TASK run on AlTlCs2Cl6 (Fm-3m), +1.5% biaxial strain in the (111) plane, other dimensions held finished: calculated minimum direct band gap = 6.043 eV
hybrid DFT (HSE06) run on PtIrBa2S6 (Fm-3m) (remark: doubtful: it includes the strain energy of another functional's geometry) finished: enthalpy of formation = -0.68 eV atom⁻¹